{"compound": "InSe4V", "space_group": "Pmn21, No. 31", "system": "(001)-plane biaxial strain: +1.6%, cell clamped out of plane", "method": "PBE+D3(BJ)", "average distance from each atom to its closest neighbor [Å]": 2.524, "shortest bond length from V to its first coordination sphere [Å]": 2.415, "d_max from V to its first coordination shell [Å]": 2.550}
{"compound": "full-Heusler Co2GaZr", "method": "PBEsol", "average distance from each atom to its closest neighbor [Å]": 2.589, "cell length a [Å]": 5.978, "average nearest-neighbor distance at the 8-coordinate Zr site [Å]": 2.589}
{"compound": "K6ZnS4", "space_group": "P63mc", "system": "on the lattice of K6ZnSe4", "method": "r2SCAN", "average distance from each atom to its closest neighbor [Å]": 2.879, "mean first-shell distance ⟨R⟩ for the S site [Å]": 2.459}
{"compound": "F12Mg4NaRb3", "space_group": "Im-3m, No. 229", "system": "(111)-plane biaxial strain: +2.25%, cell clamped out of plane", "method": "PBE", "average distance from each atom to its closest neighbor [Å]": 2.240, "shortest bond length from Na to its first coordination sphere [Å]": 2.867, "d_max from Na to its first coordination shell [Å]": 2.925}
{"compound": "iron", "space_group": "I4/mmm, No. 139", "system": "applied [110]–[001] shear of +1.12%", "method": "PBE", "average distance from each atom to its closest neighbor [Å]": 2.430, "shortest bond length from Fe to its first coordination sphere [Å]": 2.430, "d_max from Fe to its first coordination shell [Å]": 2.539}
{"compound": "strontium cerate", "space_group": "P3m1, No. 156", "system": "(0001)-plane biaxial strain: +2.4%, cell clamped out of plane", "method": "PBE", "average distance from each atom to its closest neighbor [Å]": 2.333, "shortest bond length from Sr to its first coordination sphere [Å]": 2.454}
{"compound": "C2FTi3", "space_group": "P-4m2, No. 115", "system": "applied [100]–[001] shear of +1.12%", "method": "PBEsol", "average distance from each atom to its closest neighbor [Å]": 2.159, "shortest bond length from C to its first coordination sphere [Å]": 2.126, "d_max from C to its first coordination shell [Å]": 2.199}
{"compound": "Ba3O9W2", "space_group": "R-3c, No. 167", "system": "applied [1-100]–[0001] shear of +2.25%", "method": "LDA", "average distance from each atom to its closest neighbor [Å]": 2.075, "shortest bond length from O to its first coordination sphere [Å]": 1.816, "d_max from O to its first coordination shell [Å]": 2.075}
{"compound": "PbSnO2", "system": "sheet, +0.8% biaxial strain in its plane", "method": "PBE", "average distance from each atom to its closest neighbor [Å]": 2.226, "geometric thickness (center to center of the outermost atoms) [Å]": 2.435, "shortest bond length from Pb to its first coordination sphere [Å]": 2.354, "d_max from Pb to its first coordination shell [Å]": 2.379}
{"compound": "PtSb4", "space_group": "Ccce, No. 68", "system": "in the unit cell of PtPb4", "method": "LDA", "average distance from each atom to its closest neighbor [Å]": 2.849, "average nearest-neighbor distance at the 2-coordinate Sb site [Å]": 2.870}
{"compound": "Ni3In2Sb2", "space_group": "C2/m", "system": "+3% shear strain between [100] and [010]", "method": "PBE", "average distance from each atom to its closest neighbor [Å]": 2.615, "shortest bond length from Ni to its first coordination sphere [Å]": 2.609, "d_max from Ni to its first coordination shell [Å]": 2.791}
{"compound": "GeSSe", "system": "atomically thin sheet, biaxial strain ε_∥ = +2%", "method": "PBEsol", "average distance from each atom to its closest neighbor [Å]": 2.486, "geometric thickness (center to center of the outermost atoms) [Å]": 2.860, "shortest bond length from Ge to its first coordination sphere [Å]": 2.458, "d_max from Ge to its first coordination shell [Å]": 2.540}
{"compound": "Ga2HfO6Sr", "space_group": "Imm2, No. 44", "system": "in the unit cell of SrAl2HfO6", "method": "PBEsol", "average distance from each atom to its closest neighbor [Å]": 1.958, "average nearest-neighbor distance at the 6-coordinate Ga site [Å]": 1.934}
{"compound": "TaNb4C5", "space_group": "P-6m2", "system": "on the lattice of TaNb4N5", "method": "r2SCAN", "average distance from each atom to its closest neighbor [Å]": 2.229, "average nearest-neighbor distance at the 6-coordinate C site [Å]": 2.230}
{"compound": "Mo2N3W", "space_group": "P-3m1, No. 164", "system": "uniaxial strain ∥ [1-100]: -3%, transverse dimensions constant", "method": "PBEsol", "average distance from each atom to its closest neighbor [Å]": 2.140, "shortest bond length from N to its first coordination sphere [Å]": 2.133, "d_max from N to its first coordination shell [Å]": 2.159}
{"compound": "CHfSiW", "space_group": "R3m, No. 160", "system": "in the unit cell of WTiCSi", "method": "r2SCAN", "average distance from each atom to its closest neighbor [Å]": 2.240, "average nearest-neighbor distance at the 3-coordinate Hf site [Å]": 2.187}
{"compound": "ZnPb2SnO5", "space_group": "P3m1", "system": "+1.6% biaxial strain in the (0001) plane, other dimensions held", "method": "rev-vdW-DF2", "average distance from each atom to its closest neighbor [Å]": 2.174, "shortest bond length from Sn to its first coordination sphere [Å]": 2.153, "d_max from Sn to its first coordination shell [Å]": 2.212}
{"compound": "Ge2PtZn", "space_group": "P-3m1, No. 164", "system": "in the unit cell of PtZnSn2", "method": "LDA", "average distance from each atom to its closest neighbor [Å]": 2.597, "average nearest-neighbor distance at the 6-coordinate Ge site [Å]": 2.794}
{"compound": "L12 PdPt3", "system": "applied [110]–[001] shear of +1.2%", "method": "PBE", "average distance from each atom to its closest neighbor [Å]": 2.786, "shortest bond length from Pt to its first coordination sphere [Å]": 2.786, "d_max from Pt to its first coordination shell [Å]": 2.810}
{"compound": "CrN2Nb", "space_group": "P4/mmm, No. 123", "system": "in the unit cell of NbVN2", "method": "PBEsol", "average distance from each atom to its closest neighbor [Å]": 2.118, "average nearest-neighbor distance at the 6-coordinate Cr site [Å]": 2.126}
{"compound": "BiVTe4", "space_group": "P2/m", "system": "-3.6% biaxial strain in the (001) plane, other dimensions held", "method": "PBEsol", "average distance from each atom to its closest neighbor [Å]": 2.718, "shortest bond length from Te to its first coordination sphere [Å]": 2.649, "d_max from Te to its first coordination shell [Å]": 2.660}
{"compound": "Cd2Hg2SeTe3", "space_group": "Cm, No. 8", "system": "applied [100]–[010] shear of +1.12%", "method": "PBE", "average distance from each atom to its closest neighbor [Å]": 2.791, "shortest bond length from Hg to its first coordination sphere [Å]": 2.769, "d_max from Hg to its first coordination shell [Å]": 2.862}
{"compound": "SnSeTe", "system": "sheet", "method": "LDA", "average distance from each atom to its closest neighbor [Å]": 2.839, "geometric thickness (center to center of the outermost atoms) [Å]": 4.030, "cell length a [Å]": 3.631, "average nearest-neighbor distance at the 6-coordinate Sn site [Å]": 2.918}
{"compound": "Cu4Ni", "space_group": "C2/m, No. 12", "system": "(100)-plane biaxial strain: +1%, cell clamped out of plane", "method": "LDA", "average distance from each atom to its closest neighbor [Å]": 2.470, "shortest bond length from Ni to its first coordination sphere [Å]": 2.467, "d_max from Ni to its first coordination shell [Å]": 2.501}